Simulation summary

[r²SCAN+rVV10] orthorhombic AgTaO7Se2 (110) surface in Cmcm, outermost layer O, subsurface a half-occupied layer of Ag, Se and 3 O: surface energy = 0.50 J/m2
[r²SCAN with HSE06 band edges] monoclinic Be2ZnSe3 in Cc, F(Se), at (0.14, 0.1, 0.39) on Wyckoff site 4a, growth optimized to form this defect: formation energy with Fermi level in mid gap = 2.19 eV